- BN (space group F-43m), B vacancy defect adjacent to a C-for-B substitution, charge +1, spin 3/2, about Cs symmetry, nucleus: B with 4 N at 1.52 to 1.59 Å, 4.08 Å from the atom with the most spin, mean of 2 alike: DD-PBE0 on HSE06 geometries (remark: the sign means little, as η is near 1) CQ(¹¹B) -0.51 MHz